pristine surface of amorphous InGaZnO4, surface Zn atom (bonded to H and 3 O; 1.1 Å below the adsorbate-free surface's top heavy atom) beside intact adsorbed SiH2I2, adsorbate coverage of 0.86 per nm² | r2SCAN+rVV10 (remark: one small patch, and a learned potential made the glass; at best metastable, as a reacted form is lower) | Zn-H bond distance: 1.68 Å | minimum Zn–O bond length: 1.82 Å | distance from Zn to its farthest bonded O neighbor: 2.16 Å